Computed values

PET-OMat-S (machine-learned potential) predicts that Ga3InP3Sb (P3m1, trigonal) (+1.6% (11-20) biaxial strain) has a volume of 25.0 Å³/atom.